First-principles data

ordered Ga$_{0.75}$Al$_{0.25}$P in P$\bar{4}$3m, No. 215, H interstitial defect, ordered phase of the alloy; HSE (remark: a lower state may be missing); highest stable charge: 1 e; lowest stable charge: -1 e
ordered In$_{0.25}$Al$_{0.75}$As in P$\bar{4}$3m, No. 215, Cr substituting for In, ordered phase of the alloy; HSE (remark: this method missed its lab check); highest stable charge: 1 e